Simulation summary

Fe2MoN3 (P63/mmc)
functional: r2SCAN
calculated bandgap energy: 0.0 eV

In4Ga3O9(AsO4) (R3)
functional: r2SCAN+rVV10
volumetric mass density: 5.64 g/cm3
energy above the lowest-energy combination of other phases: 131 meV/atom
crystal binding energy relative to isolated atoms: 4.65 eV per atom

tetragonal TiTa<sub>2</sub>Bi(001) slab (P4/nmm), slab: large
functional: RPBE
hydrogen adsorption energy calculated with the RPBE functional: 0.77 eV

rhombohedral LiIrPt<sub>3</sub>Zn<sub>3</sub>(11-23) slab (R-3m)
functional: r2SCAN
specific surface energy: 1.9 J/m2

monoclinic GdAl<sub>22</sub>Si<sub>6</sub>BO<sub>48</sub> (Pm)
functional: r2SCAN
volumetric mass density: 3.82 g/cm3
crystal binding energy relative to isolated atoms: 6.41 eV per atom

orthorhombic TaNi<sub>5</sub>BiSe(010) slab (Cmmm), NM calculation
functional: r2SCAN+rVV10
specific surface energy: 0.3 J/m2

trigonal YAlSi<sub>2</sub>(01-11) slab (P-3m1)
functional: r2SCAN
specific surface energy: 0.9 J/m2

orthorhombic Mn<sub>2</sub>AlB(010) slab (Cmcm), slab: large
functional: RPBE
remark: relaxed again to a volume 9% smaller than its try's
hydrogen adsorption energy calculated with the RPBE functional: -0.62 eV
nitrogen adsorption energy calculated with the RPBE functional: -1.04 eV
RPBE adsorption energy difference E<sub>ads</sub>(H) − E<sub>ads</sub>(N): 0.42 eV